First-principles data

lithium rhodium fluoride (LiRhF₄) (space group Cmmm) by hybrid DFT (HSE06) -> lowest optical phonon at the zone centre (negative if imaginary) 70.76 cm⁻¹